Calculated properties

[r2SCAN ΔSCF on r2SCAN+rVV10 geometries] bare 4H-SiC(11-20), Si atom (in SiH3; bonded to 3 H, and to C of the surface) of reacted SiH4 (split into SiH3 (on C) and H (on Si)), coverage 0.93 per nm² (remark: not checked against measurements; other products may be lower): silicon 2p3/2 core-electron binding energy shift (ΔCEBE) from Si bonded to 4 H in gaseous SiH4 = -0.60 eV, Si 2p3/2 BE shift, initial-state part (reference: Si bonded to 4 H in gas-phase SiH4) = 1.96 eV, Si 2p3/2 final-state shift (screening part only) vs. Si bonded to 4 H in SiH4(g) = -2.56 eV
[DFT-r2SCAN] cubic NbN (Fm-3m), stretched along [100] with all other stress components relaxed to a constant 4 GPa hydrostatic pressure, stress and strain in excess of their hydrostatic values (remark: in r2SCAN the structure is unstable, or nearly so, even before it's strained): tensile Cauchy stress σ at a strain of 15% = 32.7 GPa, tensile Cauchy stress σ at a strain of 17.5% = 31.7 GPa
[DFT-HSE06] tetragonal polymorph of ZrO2 (P42/nmc) with 6.25% of its cation sites taken by Sr and 6.25% by W, zero pressure, one Zr28Sr2W2O64 SQS (remark: the same calculation in r2SCAN+rVV10 missed its lab check; the tetragonal cell is distorted, and is tetragonal only on average): tr(ε^S)/3 (static, relative) = 43.8, lowest principal static dielectric constant at constant strain = 21.2, intermediate principal static κ at fixed strain = 53.1, largest principal static dielectric constant at fixed strain = 57.1
[DFT-HSE06] zincblende Si0.5Ge0.5, Ni replacing Si, an ordered alloy, charge -1, spin 1/2, about Cs symmetry, nucleus: Ni with 4 Ge at 2.29 to 2.35 Å, part of the defect and with the most spin (remark: not the lowest state that a search found; not HSE06's ground state): atomic spin population (Voronoi partitioning) = 0.887 electrons, integrated s spin density inside the atomic PAW sphere = 0.006 electrons, PAW-sphere p spin population of the atom = 0.018 electrons, N_d↑ − N_d↓ in the atom's PAW sphere = 0.793 electrons
[r2SCAN ΔSCF on HSE06 geometries] HfO2/SiO2 on (001) Si0.75Ge0.25 coherently strained to silicon, added F atom (bonded to 2 Si at 1.78 to 1.81 Å with an angle of 157°; at the Si0.75Ge0.25/SiO2 interface at the channel's upper face) at an O vacancy with added F (charge +1; at the Si0.75Ge0.25/SiO2 interface at the channel's upper face) in a stack (remark: atoms' shifts narrowly missed their lab check; one small model of the interface; the alloy is an ordered stand-in; a final state kept from drawing electrons into an empty level): F 1s BE referenced to the Si0.75Ge0.25 VBM (calibrated to a single experimental peak) = 688.04 eV
[r2SCAN+rVV10] amorphous-phase ZrSiO4, one Ar atom, lowest-energy solute site in one amorphous cell, centred 2.78 Å from the nearest atom of the solute-free host, minimum solute–host separation r(Ar–O) = 2.94 Å (remark: not checked against measurements; a learned potential made the glass): solution energy (relative to the free gas, negative if bound) = -0.12 eV, zero-point correction to the dissolution energy = 0.02 eV
[DD-PBE0] H_i defect in amorphous In-Si-Zn oxide, cation ratio In:Si:Zn = 3:1:2 (remark: a learned potential made the glass; not checked against measurements; leaves out levels buried in the valence band; some of its traps are shallow in r2SCAN, and may ionise in a larger cell): standard deviation of the filled Kohn-Sham defect-level position over sites, q = -1, as OH beside two trapped electrons = 0.48 eV
[a mean-field microkinetic model on rev-vdW-DF2 (worse than guessing on published processes)] thermal Mo ALD on Mo(110) with Cp2MoCl2 dosed before O3, doses: 10 Pa for 2 s then 100 Pa for 10 s, with 5 s purges (remark: this model missed its lab check; the precursor already loosens a ligand as it lands; the model has no sink for the precursor's carbon, so any that stays limits growth; saturation is unsure, as dense layers rebuild the surface; no growth of Mo, with solid MoO2 favoured; that may be false, as this functional puts deposition too far uphill): net Mo GPC at 300 °C = 0.00 atoms/nm², net Mo GPC at 400 °C = 0.00 atoms/nm²
[r2SCAN+rVV10//rev-vdW-DF2] Hf(NH3)I4* → HfI4* + NH3* on Hf/N-terminated HfN(100) (remark: the same calculation in rev-vdW-DF2 missed its lab check; only an estimate, as no saddle converged): energy barrier for the surface reaction from the adsorbed initial state = 1.00 eV
[PBEsol on r2SCAN geometries] tetragonal Ti2N (P42/mnm), Cd replacing N, chemical potentials bounded by the elemental phases or spontaneous vacancy formation, competing compounds not considered (remark: not checked against measurements): solution energy of Cd under Ti-rich conditions, relative to bulk Cd = 5.31 eV, solution energy of Cd under N-rich conditions, relative to bulk Cd = 9.73 eV
[rev-vdW-DF2] reaction Cu(P(CH3)3)(acac)(g) + 7/4 O2(g) → Cu(s) + CH3C(O)CHCO(g) + P(CH3)3(g) + CO2(g) + 3/2 H2O(g), acac: acetylacetonate (remark: this method missed its lab check, putting depositions too far uphill): ΔE_el for the reaction = -5.85 eV, reaction free energy ΔG(T = 200 °C, p_i = 1 bar for each gas) = -7.19 eV, reaction free energy ΔG(T = 300 °C, p_i = 1 bar for each gas) = -7.46 eV, reaction free energy ΔG(T = 400 °C, p_i = 1 bar for each gas) = -7.72 eV
[DFT-r2SCAN] cubic Mo3Si (Pm-3n), suspended (100)-oriented film, 0.18 nm in thickness,, 1-atomic-layer film, both surfaces terminated by mixed Mo/Si (remark: this method missed its lab check on elements' work functions; partly reconstructed from the ideal cut; magnetic here, unlike the bulk, perhaps spuriously; counted from a Fermi level inside its gap): electron work function = 4.04 eV
[rev-vdW-DF2] reaction NiCp(NO)* → Ni(cyclo[CCHCHCHCH])(NO)* + H* on Ni-terminated δ-Ni2Si(100) (axes b < a < c) precovered with 5.7 CH3 per nm², 1.05 nm² surface supercell (remark: this method missed its lab check on clean surfaces' barriers; the layer rearranges into a higher form than its reference, and a lower one may exist; it binds differently on the clean surface): change in transition-state energy from the clean surface, with both energies relative to the gas = 1.83 eV
[PBEsol on r2SCAN geometries] hexagonal Os (P63/mmc), Au diffusing by the vacancy mechanism, occupying the Os lattice site, associated with a missing Os atom (remark: not checked against measurements): in-plane migration barrier, (001) plane = 3.27 eV, upper bound on the 3D migration barrier = 3.48 eV, E_saddle,max (solute hops) − E_min (solute–vacancy pair) = 1.88 eV, solute–vacancy binding energy (positive = attractive) = 0.63 eV
[DFT-r2SCAN] amorphous gallium zinc oxide with an atomic Ga:Zn ratio of 1:1, O atom (bonded to 1 Ga and 2 Zn; 2.54 Å from the defect) at interstitial H (charge -1; as H on metal; nearest metals Zn at 1.6 Å, Zn at 2.2 Å, Zn at 2.4 Å, Zn at 2.8 Å and Ga at 2.8 Å) (remark: such values missed their lab check; a learned potential made the glass; usually not the lowest form at this charge; includes a lasting rearrangement of the glass): ¹⁷O quadrupole coupling C_Q (eQV_zz/h) = 3.32 MHz, EFG tensor asymmetry = 0.66
[optB86b-vdW on r2SCAN geometries] tetragonal NbAl3 (I4/mmm), Na diffusing by the vacancy mechanism, substitutional on the Al site, paired with an Al vacancy, chemical potentials limited by the elemental phases or spontaneous vacancy formation, competing compounds neglected (remark: the same calculation in r2SCAN missed its lab check; an upper bound; diffusion in real samples may be far faster): Q with thermal equilibrium vacancies (Nb-rich limit) = 2.88 eV, Q with thermal equilibrium vacancies (Al-rich limit) = 3.44 eV
[binary-encounter-Bethe (BEB) theory on G0W0 levels//ωB97X-D3(BJ)] gaseous In(NHMe), name: (methylamido)indium (remark: not checked against measurements): total electron-impact ionization cross section at 70 eV = 10.9 Å², total electron-impact ionization cross section at 100 eV = 10.5 Å², total electron-impact ionization cross section at 200 eV = 8.49 Å², total electron-impact ionization cross section at 500 eV = 5.12 Å², total electron-impact ionization cross section at 1000 eV = 3.16 Å²
[r2SCAN+rVV10] Ca single atom on free-standing 1L 1T-PtSe2 with one V_Pt (remark: not checked against measurements; the atom pulls one of the sheet's from its place; leaving the opening costs more): energy barrier for penetration through the sheet from above, measured from the landing site = 1.65 eV, penetration barrier from below, relative to the landing site = 1.42 eV
[PBEsol on HSE06 geometries] AlN, complex formed by Ge replacing Al and S replacing N, charge +1, spin 1/2, about Cs symmetry, nucleus: Al with 4 N at 1.89 to 1.90 Å, 3.33 Å from the atom with the most spin (remark: this charge is never the stable one; the isotropic part lacks core polarization): isotropic hyperfine parameter a for ²⁷Al = 38.0 MHz, axial part b of the aluminum-27 hyperfine interaction (A∥ = A_iso + 2b) = 2.39 MHz
[DFT-HSE06] In_Hf point defect close to the interface of amorphous HfO2 on amorphous InGaZn4O7, a-HfO2 side, 6.0 Å from interface 2, site with 6 O nearest neighbors (remark: one site in one model; a metastable level; involves a charge at which the stack's own anions bond to each other; this method missed its lab check; includes rebonding): ΔQ between the relaxed geometries of charge states +1 and 0 = 6.6 amu^½ Å
[DFT-r2SCAN] Hf substituted at the W position in non-crystalline W64B20N16, averaged over sites (remark: not checked against measurements; a learned potential made the glass; some hops end in hardly any well; only 2 sites gave a value; sites were chosen for an easy hop of the host's atom): vacancy exchange barrier with a neighboring W vacancy = 0.74 eV
[DFT-r2SCAN] Zn2SnO4 (P4122) doped with 1.5×10^21 cm^-3 Zr on Zn sites (6.25% substitution), ordered neutral dopants, site CN = 6 (O neighbors), undoped-host lattice (r2SCAN), site sym. 2, w/o SOC (remark: not checked against measurements; another form is close in energy, and other methods may prefer it): Fermi-surface band velocity as a fraction of the undoped band's, corrected for folding by the dopant superlattice = 0.90, Fermi-surface spectral weight of the unfolded band = 91 %, relative Zr weight in the band's Fermi-surface states = 4.2 %, projected weight of the undoped band on the atom to be replaced, at the Fermi surface = 0.8 %
[r2SCAN ΔSCF on HSE06 geometries] amorphous HfO2 on amorphous In3GaZn2O8, O atom (bonded to 1 H at 0.98 Å and 2 Hf at 2.22 to 2.32 Å; bonded to the added H; 5.7 Å into the amorphous HfO2 from the interface) at interstitial H (charge +1; 5.6 Å into the amorphous HfO2 from the interface) in a stack (remark: atoms' shifts narrowly missed their lab check; one small model of the interface): O 1s core-level shift (CLS) referenced to the same atom in the defect-free cell = 2.13 eV
[RPBE ΔSCF on r2SCAN+rVV10 geometries] TiSi2(001) (Strukturbericht C54, clean surface), C atom (in C9H24N3Ti; bonded to 3 H and N; C-N 1.47 Å; one of 2 alike) of reacted Ti(NEtMe)4 (split into C9H24N3Ti (on Si and Ti) and C3H8N (on Ti)), adsorption density 0.64 nm⁻² (remark: its lab check passed, but had no case like this; the thin slab distorts; the surface is metastable, as it has a lower form; other products may be lower): C 1s BE (vs. E_F, one-point calibration to experiment) = 285.40 eV
[DD-PBE0 on HSE06 geometries] monoclinic ZrO2 (P21/c), Ti on Zr's site next to a vacancy of O, charge +1, spin 1/2, on the O site with 3 Zr at a mean 2.09 Å, about C1 symmetry, nucleus: Ti with 6 O at 1.95 to 2.33 Å, part of the defect and with the most spin: atomic spin population (Voronoi partitioning) = 0.859 electrons
[DFT-HSE06] m-HfO2, complex formed by Al replacing Hf and Ta replacing Hf, charge +1, spin 1/2, about C1 symmetry, nucleus: Ta with 7 O at 1.95 to 2.24 Å, part of the defect, 4.04 Å from the atom with the most spin (remark: transition-metal guests' couplings missed their lab check; a lower, rearranged state exists; the PAW potential made test molecules' isotropic parts too large; the isotropic part lacks core polarization; in a test radical the isotropic part was over 25% off the all-electron value): smallest-magnitude principal value of the ¹⁸¹Ta hyperfine coupling tensor = 0.57 MHz, principal ¹⁸¹Ta HFCC (second largest in magnitude) = 0.74 MHz, largest-magnitude principal value of A(¹⁸¹Ta) = 1.49 MHz
[DFT-r2SCAN] rutile SnO2, complex formed by N replacing O and N replacing O, charge -1, Cs but nearly C2h symmetry, atom: the defect's N with the shorter distance to its nearest Sn, with 3 Sn as neighbours: highest single-atom vibrational wavenumber with all other atoms frozen = 794 cm^-1, Einstein-oscillator wavenumber ν̃_E for one atom vibrating along its second-stiffest axis in an otherwise rigid lattice = 641 cm^-1, lowest principal Einstein frequency of the atom with the rest of the lattice held fixed = 283 cm^-1
[PBEsol ΔSCF on HSE06 geometries] Hf0.5Zr0.5O2 on SiO2/Si(001), O atom (bonded to 1 H at 0.98 Å, 1 Zr at 2.25 Å and 2 Hf at 2.27 Å; bonded to the added H; 4.4 Å into the amorphous Hf0.5Zr0.5O2 from the SiO2/Hf0.5Zr0.5O2 interface nearest the channel's upper face) at interstitial H (charge +1; 4.9 Å into the amorphous Hf0.5Zr0.5O2 from the SiO2/Hf0.5Zr0.5O2 interface nearest the channel's upper face) in a stack (remark: atoms' shifts narrowly missed their lab check; one small model of the interface; a final state kept from drawing electrons into an empty level; without the defect, a final state kept from drawing electrons into an empty level): O 1s core-level shift (CLS) referenced to the same atom in the defect-free cell = 1.99 eV, initial-state contribution to the O 1s core-level shift relative to the same atom without the defect = 1.26 eV, final-state (screening) contribution to the O 1s binding energy shift relative to the same atom in the defect-free structure = 0.73 eV
[r2SCAN+rVV10] single Ta atom on free-standing monolayer 1H-MoTe2 with one Te of the top layer substituted by O (remark: not checked against measurements; the top is a crossing of two electronic states; the path crosses beside the opening): out-of-plane migration barrier through the layer, starting at the deepest site = 4.72 eV
[DFT-HSE06] HfSiO4 (I41/amd), F on O's site next to Ti on Hf's site, charge 0, spin 1/2, about Cs symmetry, nucleus: Si with 4 O at 1.62 to 1.63 Å, 3.45 Å from the atom with the most spin (remark: the isotropic part lacks core polarization): ²⁹Si principal hyperfine coupling constant (smallest in magnitude) = -4.77 MHz, intermediate-magnitude principal value of the ²⁹Si hyperfine tensor = -4.86 MHz, ²⁹Si HF tensor principal value A_ii (largest in magnitude) = -6.83 MHz
[DFT-r2SCAN] Hf0.5Zr0.5O2:Sr (Pca2₁, 3.12% cation-site substitution, 1.56% of O sites vacant for charge balance), (001) film, -3% biaxial strain, Zr16Hf15SrO63 SQS cell, homogeneous polarization switching with polar and spacer layers interchanged (remark: the same calculation in r2SCAN+rVV10 missed its lab check; real films switch at far lower fields): intrinsic coercive field for forward switching, from the steepest slope of the energy path = 12.5 MV/cm, intrinsic coercive field from max. dE/dP along the path, backward switching = 10.3 MV/cm
[transition-state theory with Eckart tunneling on ωB97M-V//ωB97X-D3(BJ)] gas-phase addition pathway from VOCl3 + HI to V(OH)Cl3I (remark: not checked against measurements; may be far slower at low pressure): log₁₀ of the rate coefficient in cm³ molecule⁻¹ s⁻¹ at 100 °C in the high-pressure limit = -29.8, log₁₀ of the rate coefficient in cm³ molecule⁻¹ s⁻¹ at 200 °C in the high-pressure limit = -26.3, log₁₀ of the rate coefficient in cm³ molecule⁻¹ s⁻¹ at 300 °C in the high-pressure limit = -24.0, log₁₀ of the rate coefficient in cm³ molecule⁻¹ s⁻¹ at 400 °C in the high-pressure limit = -22.4